At the DFT-r2SCAN level, N at a Σ = 13 (510)[001] symmetric tilt GB in face-centred cubic Cu (one solute atom per 0.98 nm²) (remark: this method missed its lab check) shows a minimum segregation energy over all sites, relative to an interstitial site in bulk Cu (negative if bound) of -1.08 eV.